orthorhombic Ru-Cu-Ni-Al compound Ru3Cu2NiAl6 (space group Cmmm, No. 65), under uniaxial strain of -1.2% in the [010] direction
functional: PET-MAD-S 1.6 (machine-learned potential)
mean atomic volume: 12.8 Å³ per atom

tetragonal strontium tin hafnium oxide SrSnHf2O6 (space group P4/mmm, No. 123), under 2 GPa
functional: LDA
mean atomic volume: 13.3 Å³ per atom

Ge3Sn (space group P-4m2), +2% biaxial strain in the (100) plane
functional: rSCAN
mean atomic volume: 26.7 Å³ per atom

SbGaS2Te (space group Imm2)
functional: PET-OMAD-S (machine-learned potential)
mean atomic volume: 29.5 Å³ per atom